Simulation summary

Compound & Symmetry & Case & Functional & Magnetic moment [μ_B/atom] & observed \\
\hline
CoCu & Amm2 & - & r²SCAN & 0.93 & - \\
ScRuCo2C & P4/mmm & +2% biaxial strain in the (001) plane & r²SCAN & 0.35 & - \\
NiPtF₆ & R3̄ & +1.5% biaxial strain in the (10-10) plane & B1WC & 0.25 & unstrained NiPtF6 (LiSbF6 type, R-3): saturation moment per atom 0.136 μB (4.2 K, magnetization vs 1/H) \\
Li₂MnSnSe₄ & I4̄ & +3% biaxial strain in the (001) plane & GGA-PBEsol & 0.00 & - \\